Simulation summary

## RbKSrCl4 [I4mm]
r2SCAN+rVV10 results
formation energy per atom: -2.46 eV per atom

## Pt2Ag5Au4 [P2/m]
r2SCAN meta-GGA results
formation energy per atom: 0.00 eV per atom